| Formula | Case | Functional | net spin magnetization summed over all Cl sites [electrons] | net spin magnetization summed over all F sites [electrons] | net spin magnetization summed over all O sites [electrons] | net spin magnetization summed over all Zr sites [electrons] |
|---|---|---|---|---|---|---|
| m-zirconium oxide | Cl on the O site neighboring a F interstitial, charge -1, spin 1/2, on the O site with 3 Zr at a mean 2.09 Å, about C1 symmetry | r2SCAN on HSE06 geometries | 0.01 | 0.01 | 0.26 | 0.71 |